Computed values

TiO2 in the rutile structure, stress-free, space group P42/mnm, the ideal rutile cell's axes a ≤ b
functional: PBEsol on r²SCAN+rVV10 geometries
remark: not checked against measurements
mean Born effective charge of Ti along a: 6.29 e
mean Born effective charge of Ti along b: 6.29 e
mean Born effective charge of Ti along c: 7.65 e
mean Born effective charge of O along a: -3.14 e
mean Born effective charge of O along b: -3.14 e
mean Born effective charge of O along c: -3.83 e

rutile cell of 8 TiO2 formula units in which 1 Sc and 1 Ta occupy Ti sites, most stable configuration found, cell and ions fully relaxed, Cm symmetry, ideal rutile axes (a ≤ b)
functional: PBEsol on r²SCAN+rVV10 geometries
remark: not checked against measurements; functionals give different space groups
mean Born effective charge of Ti along a: 6.04 e
mean Born effective charge of Ti along b: 6.04 e
mean Born effective charge of Ti along c: 7.08 e
mean Born effective charge of Sc along a: 4.38 e
mean Born effective charge of Sc along b: 4.38 e
mean Born effective charge of Sc along c: 5.44 e

rutile TiO2/GeO2 (110) superlattice, 3 and 1 cation planes in turn, stress-free, space group Pmmm, the ideal rutile cell's axes a ≤ b
functional: PBEsol on r²SCAN+rVV10 geometries
remark: not checked against measurements
mean Born effective charge of Ti along a: 5.84 e
mean Born effective charge of Ti along b: 5.84 e
mean Born effective charge of Ti along c: 7.65 e
mean Born effective charge of Ge along a: 5.02 e
mean Born effective charge of Ge along b: 5.02 e
mean Born effective charge of Ge along c: 4.48 e

rutile-phase TiO2 containing 2 La in place of Ti and 1 vacant O site per 8 formula units, most stable ordering in the search, (001) layer under 0% equibiaxial strain, P1 phase, a ≤ b along the ideal rutile axes
functional: PBEsol on r²SCAN+rVV10 geometries
remark: not checked against measurements; the rutile cell is partly reconstructed
mean Born effective charge of Ti along a: 4.70 e
mean Born effective charge of Ti along b: 4.81 e
mean Born effective charge of Ti along c: 5.52 e
mean Born effective charge of La along a: 4.20 e
mean Born effective charge of La along b: 4.40 e
mean Born effective charge of La along c: 4.65 e

rutile TiO2/SiO2 (101) superlattice, P21/c phase, 2/2 stacking of cation planes, no applied stress, in the undistorted rutile frame
functional: PBEsol on r²SCAN+rVV10 geometries
remark: not checked against measurements
mean Born effective charge of Ti along a: 5.26 e
mean Born effective charge of Ti along b: 5.86 e
mean Born effective charge of Ti along c: 5.53 e
mean Born effective charge of Si along a: 4.18 e
mean Born effective charge of Si along b: 4.05 e
mean Born effective charge of Si along c: 5.20 e

8-formula-unit BaTiO3 perovskite supercell with 2 Hf substituted for Ti, single SQS realization, lattice and atoms fully relaxed at zero pressure, Cm, axes a_pc ≤ b_pc ≤ c_pc
functional: PBEsol on r²SCAN+rVV10 geometries
remark: not checked against measurements
mean Born effective charge of Ti along a: 6.04 e
mean Born effective charge of Ti along b: 6.04 e
mean Born effective charge of Ti along c: 5.38 e
mean Born effective charge of O along a: -2.98 e
mean Born effective charge of O along b: -2.98 e
mean Born effective charge of O along c: -2.78 e

4-formula-unit SrTiO3 perovskite supercell with 1 Hf substituted for Ti, film orientation: (111), biaxial strain: 0%, SG: P1, axes: pseudocubic, a ≤ b ≤ c
functional: PBEsol on r²SCAN+rVV10 geometries
remark: not checked against measurements; for one orientation of the dopants
mean Born effective charge of Ti along a: 6.67 e
mean Born effective charge of Ti along b: 6.68 e
mean Born effective charge of Ti along c: 6.32 e
mean Born effective charge of O along a: -3.04 e
mean Born effective charge of O along b: -3.04 e
mean Born effective charge of O along c: -2.99 e

anatase TiO2 with 4 Al for Ti and 2 O vacancies in 12 formula units, lowest arrangement found, stress-free, space group C2/c, the ideal anatase cell's axes a ≤ b
functional: PBEsol on r²SCAN+rVV10 geometries
remark: not checked against measurements
mean Born effective charge of Ti along a: 4.96 e
mean Born effective charge of Ti along b: 4.91 e
mean Born effective charge of Ti along c: 5.19 e
mean Born effective charge of Al along a: 3.68 e
mean Born effective charge of Al along b: 2.80 e
mean Born effective charge of Al along c: 3.31 e

Lu-doped rutile TiO2 with 1 Lu replacing Ti and 1 interstitial H per 8 formula units, stress-free P1 cell, most stable atomic arrangement found, axes from the ideal rutile unit cell (a ≤ b)
functional: PBEsol on r²SCAN+rVV10 geometries
remark: not checked against measurements
mean Born effective charge of Ti along a: 5.70 e
mean Born effective charge of Ti along b: 5.82 e
mean Born effective charge of Ti along c: 6.78 e
mean Born effective charge of Lu along a: 4.13 e
mean Born effective charge of Lu along b: 4.30 e
mean Born effective charge of Lu along c: 4.95 e

Lu-doped anatase TiO2 with 2 Lu substituting for Ti and 1 oxygen vacancy per 8 formula units, most stable arrangement identified, P1 cell fully relaxed at 0 GPa, ideal anatase axis convention with a ≤ b
functional: PBEsol on r²SCAN+rVV10 geometries
remark: not checked against measurements; the anatase cell is probably only metastable; the anatase cell is partly reconstructed
mean Born effective charge of Ti along a: 5.06 e
mean Born effective charge of Ti along b: 4.92 e
mean Born effective charge of Ti along c: 5.04 e
mean Born effective charge of Lu along a: 4.21 e
mean Born effective charge of Lu along b: 3.78 e
mean Born effective charge of Lu along c: 4.30 e

4-formula-unit SrTiO3 perovskite supercell with 3 Ba substituted for Sr, lowest arrangement found, (111) film at -2% biaxial strain, space group Pm, pseudocubic axes a ≤ b ≤ c
functional: PBEsol on r²SCAN+rVV10 geometries
remark: not checked against measurements; for one orientation of the dopants
mean Born effective charge of Ti along a: 6.80 e
mean Born effective charge of Ti along b: 6.75 e
mean Born effective charge of Ti along c: 6.75 e
mean Born effective charge of O along a: -3.18 e
mean Born effective charge of O along b: -3.17 e
mean Born effective charge of O along c: -3.17 e

anatase TiO2 with 1 Ca for Ti and 2 interstitial H in 16 formula units, lowest arrangement found, stress-free, space group C2, the ideal anatase cell's axes a ≤ b
functional: PBEsol on r²SCAN+rVV10 geometries
remark: not checked against measurements
mean Born effective charge of Ti along a: 6.23 e
mean Born effective charge of Ti along b: 6.23 e
mean Born effective charge of Ti along c: 5.56 e
mean Born effective charge of Ca along a: 2.55 e
mean Born effective charge of Ca along b: 2.55 e
mean Born effective charge of Ca along c: 2.62 e

4-formula-unit SrTiO3 perovskite supercell with 1 Ba substituted for Sr, stress-free, space group Pm, pseudocubic axes a ≤ b ≤ c
functional: PBEsol on r²SCAN+rVV10 geometries
remark: not checked against measurements; a lower form of the perovskite cell exists
mean Born effective charge of Ti along a: 7.09 e
mean Born effective charge of Ti along b: 6.88 e
mean Born effective charge of Ti along c: 6.88 e
mean Born effective charge of O along a: -3.23 e
mean Born effective charge of O along b: -3.17 e
mean Born effective charge of O along c: -3.17 e

TiO2 in the rutile structure, (101) film strained 50% of the way to the lattice of RhO2, space group P21/c, the ideal rutile cell's axes
functional: PBEsol on r²SCAN+rVV10 geometries
remark: not checked against measurements
mean Born effective charge of Ti along a: 6.41 e
mean Born effective charge of Ti along b: 6.27 e
mean Born effective charge of Ti along c: 7.62 e
mean Born effective charge of O along a: -3.20 e
mean Born effective charge of O along b: -3.14 e
mean Born effective charge of O along c: -3.81 e

Hf-substituted anatase TiO2 (1 Hf on Ti sites per 8 formula units), (001) film, 0% epitaxial strain, P-42m phase, ideal anatase axes, a ≤ b
functional: PBEsol on r²SCAN+rVV10 geometries
remark: not checked against measurements
mean Born effective charge of Ti along a: 6.47 e
mean Born effective charge of Ti along b: 6.47 e
mean Born effective charge of Ti along c: 5.55 e
mean Born effective charge of Hf along a: 5.81 e
mean Born effective charge of Hf along b: 5.81 e
mean Born effective charge of Hf along c: 5.75 e

perovskite SrTiO3 with 3 Ca for Sr in 8 formula units, one quasi-random cell, stress-free, space group Pm, pseudocubic axes a ≤ b ≤ c
functional: PBEsol on r²SCAN+rVV10 geometries
remark: not checked against measurements
mean Born effective charge of Ti along a: 7.06 e
mean Born effective charge of Ti along b: 6.98 e
mean Born effective charge of Ti along c: 6.72 e
mean Born effective charge of O along a: -3.18 e
mean Born effective charge of O along b: -3.17 e
mean Born effective charge of O along c: -3.08 e

Ca-doped anatase TiO2 with 1 Ca substituting for Ti and 1 oxygen vacancy per 8 formula units, lowest in energy of the configurations sampled, Cm structure relaxed to zero stress, undistorted anatase axes a ≤ b
functional: PBEsol on r²SCAN+rVV10 geometries
remark: not checked against measurements; the anatase cell is probably only metastable
mean Born effective charge of Ti along a: 6.23 e
mean Born effective charge of Ti along b: 5.34 e
mean Born effective charge of Ti along c: 5.48 e
mean Born effective charge of Ca along a: 2.76 e
mean Born effective charge of Ca along b: 2.00 e
mean Born effective charge of Ca along c: 2.79 e

Bi/Ta co-substituted anatase TiO2 with 1 Bi and 1 Ta on the Ti sublattice per 8 f.u., most stable arrangement identified, P1 cell fully relaxed at 0 GPa, ideal anatase axis convention with a ≤ b
functional: PBEsol on r²SCAN+rVV10 geometries
remark: not checked against measurements
mean Born effective charge of Ti along a: 6.26 e
mean Born effective charge of Ti along b: 6.21 e
mean Born effective charge of Ti along c: 5.31 e
mean Born effective charge of Bi along a: 4.34 e
mean Born effective charge of Bi along b: 4.70 e
mean Born effective charge of Bi along c: 5.01 e

perovskite SrTiO3 with 1 Zn for Ti and 2 Nb for Ti in 4 formula units, lowest arrangement found, stress-free, space group P1, pseudocubic axes a ≤ b ≤ c
functional: PBEsol on r²SCAN+rVV10 geometries
remark: not checked against measurements
mean Born effective charge of Ti along a: 6.78 e
mean Born effective charge of Ti along b: 6.62 e
mean Born effective charge of Ti along c: 6.49 e
mean Born effective charge of Zn along a: 2.96 e
mean Born effective charge of Zn along b: 2.94 e
mean Born effective charge of Zn along c: 2.95 e

rutile cell of 16 TiO2 formula units in which 1 La and 1 Ta occupy Ti sites, stress-free P1 cell, most stable atomic arrangement found, axes from the ideal rutile unit cell (a ≤ b)
functional: PBEsol on r²SCAN+rVV10 geometries
remark: not checked against measurements; the rutile cell is partly reconstructed; the rutile cell can't hold a distortion that may lower it
mean Born effective charge of Ti along a: 5.82 e
mean Born effective charge of Ti along b: 5.92 e
mean Born effective charge of Ti along c: 7.09 e
mean Born effective charge of Ta along a: 6.95 e
mean Born effective charge of Ta along b: 6.96 e
mean Born effective charge of Ta along c: 8.86 e

Ruddlesden-Popper Sr2TiO4 with 1 La for Sr and 1 Sc for Ti in 4 formula units, lowest arrangement found, stress-free, space group P1, the ideal Ruddlesden-Popper cell's axes a ≤ b
functional: PBEsol on r²SCAN+rVV10 geometries
remark: not checked against measurements
mean Born effective charge of Ti along a: 6.60 e
mean Born effective charge of Ti along b: 6.65 e
mean Born effective charge of Ti along c: 5.02 e
mean Born effective charge of Sc along a: 4.72 e
mean Born effective charge of Sc along b: 4.90 e
mean Born effective charge of Sc along c: 3.71 e

La/Mo co-substituted anatase TiO2 with 2 La and 1 Mo on the Ti sublattice per 8 f.u., most stable arrangement identified, P1 cell fully relaxed at 0 GPa, ideal anatase axis convention with a ≤ b
functional: PBEsol on r²SCAN+rVV10 geometries
remark: not checked against measurements; the anatase cell is probably only metastable; the anatase cell is partly reconstructed
mean Born effective charge of Ti along a: 5.83 e
mean Born effective charge of Ti along b: 5.66 e
mean Born effective charge of Ti along c: 4.60 e
mean Born effective charge of La along a: 4.46 e
mean Born effective charge of La along b: 5.06 e
mean Born effective charge of La along c: 4.89 e

rutile TiO2/GeO2 (100) superlattice, P2/m phase, 7/1 stacking of cation planes, no applied stress, in the undistorted rutile frame
functional: PBEsol on r²SCAN+rVV10 geometries
remark: not checked against measurements
mean Born effective charge of Ti along a: 5.81 e
mean Born effective charge of Ti along b: 5.98 e
mean Born effective charge of Ti along c: 7.65 e
mean Born effective charge of Ge along a: 6.25 e
mean Born effective charge of Ge along b: 5.24 e
mean Born effective charge of Ge along c: 4.48 e

Al-doped anatase TiO2 with 2 Al substituting for Ti and 1 oxygen vacancy per 24 formula units, minimum-energy configuration among those examined, no residual stress, sp. gr. P2/m, anatase parent-cell axes (a ≤ b)
functional: PBEsol on r²SCAN+rVV10 geometries
remark: not checked against measurements
mean Born effective charge of Ti along a: 6.36 e
mean Born effective charge of Ti along b: 6.17 e
mean Born effective charge of Ti along c: 5.54 e
mean Born effective charge of Al along a: 3.83 e
mean Born effective charge of Al along b: 2.75 e
mean Born effective charge of Al along c: 3.59 e

8-formula-unit SrTiO3 perovskite supercell with 1 Na substituted for Sr and 1 F for O, stress-free monoclinic Cm phase, most stable ordering found, pseudocubic frame with a ≤ b ≤ c
functional: PBEsol on r²SCAN+rVV10 geometries
remark: not checked against measurements
mean Born effective charge of Ti along a: 6.94 e
mean Born effective charge of Ti along b: 6.94 e
mean Born effective charge of Ti along c: 6.59 e
mean Born effective charge of O along a: -3.18 e
mean Born effective charge of O along b: -3.18 e
mean Born effective charge of O along c: -3.00 e

8-formula-unit CaTiO3 perovskite supercell with 1 La substituted for Ca and 1 Al for Ti, single SQS, zero stress, space group P1, pseudocubic axes with a ≤ b ≤ c
functional: PBEsol on r²SCAN+rVV10 geometries
remark: not checked against measurements
mean Born effective charge of Ti along a: 6.65 e
mean Born effective charge of Ti along b: 6.69 e
mean Born effective charge of Ti along c: 6.62 e
mean Born effective charge of Al along a: 3.92 e
mean Born effective charge of Al along b: 3.93 e
mean Born effective charge of Al along c: 3.89 e

rutile-phase TiO2 containing 2 Sc in place of Ti and 1 vacant O site per 8 formula units, lowest arrangement found, (110) film clamped to the lattice of IrO2, space group Imm2, the ideal rutile cell's axes a ≤ b
functional: PBEsol on r²SCAN+rVV10 geometries
remark: not checked against measurements; for one orientation of the dopants
mean Born effective charge of Ti along a: 5.30 e
mean Born effective charge of Ti along b: 5.30 e
mean Born effective charge of Ti along c: 5.99 e
mean Born effective charge of Sc along a: 4.31 e
mean Born effective charge of Sc along b: 4.31 e
mean Born effective charge of Sc along c: 4.87 e

rutile cell of 8 TiO2 formula units in which 1 Al and 1 Ta occupy Ti sites, lowest-energy configuration found, (101) film coherently strained to IrO2, space group P1, ideal rutile axes
functional: PBEsol on r²SCAN+rVV10 geometries
remark: not checked against measurements; for one orientation of the dopants
mean Born effective charge of Ti along a: 6.18 e
mean Born effective charge of Ti along b: 5.88 e
mean Born effective charge of Ti along c: 6.94 e
mean Born effective charge of Al along a: 3.67 e
mean Born effective charge of Al along b: 3.55 e
mean Born effective charge of Al along c: 4.20 e

rutile TiO2/GeO2 (001) superlattice, 1 and 3 cation planes in turn, stress-free, space group Cmmm, the ideal rutile cell's axes a ≤ b
functional: PBEsol on r²SCAN+rVV10 geometries
remark: not checked against measurements
mean Born effective charge of Ti along a: 5.43 e
mean Born effective charge of Ti along b: 5.43 e
mean Born effective charge of Ti along c: 6.40 e
mean Born effective charge of Ge along a: 4.34 e
mean Born effective charge of Ge along b: 4.34 e
mean Born effective charge of Ge along c: 4.74 e

rutile TiO2, (001) film strained 25% of the way to the lattice of WO2, space group I-4, the ideal rutile cell's axes a ≤ b
functional: PBEsol on r²SCAN+rVV10 geometries
remark: not checked against measurements; its symmetry isn't settled
mean Born effective charge of Ti along a: 5.89 e
mean Born effective charge of Ti along b: 5.89 e
mean Born effective charge of Ti along c: 7.60 e
mean Born effective charge of O along a: -2.95 e
mean Born effective charge of O along b: -2.95 e
mean Born effective charge of O along c: -3.80 e

Dy/Ta co-substituted anatase TiO2 with 1 Dy and 1 Ta on the Ti sublattice per 8 f.u., most stable arrangement identified, P1 cell fully relaxed at 0 GPa, ideal anatase axis convention with a ≤ b
functional: PBEsol on r²SCAN+rVV10 geometries
remark: not checked against measurements
mean Born effective charge of Ti along a: 6.27 e
mean Born effective charge of Ti along b: 6.19 e
mean Born effective charge of Ti along c: 5.24 e
mean Born effective charge of Dy along a: 3.87 e
mean Born effective charge of Dy along b: 4.15 e
mean Born effective charge of Dy along c: 4.30 e

rutile TiO2 with 1 Y for Ti and 1 interstitial H in 16 formula units, lowest arrangement found, stress-free, space group P1, the ideal rutile cell's axes a ≤ b
functional: PBEsol on r²SCAN+rVV10 geometries
remark: not checked against measurements; the rutile cell can't hold a distortion that may lower it
mean Born effective charge of Ti along a: 5.96 e
mean Born effective charge of Ti along b: 6.04 e
mean Born effective charge of Ti along c: 7.29 e
mean Born effective charge of Y along a: 4.42 e
mean Born effective charge of Y along b: 4.50 e
mean Born effective charge of Y along c: 4.84 e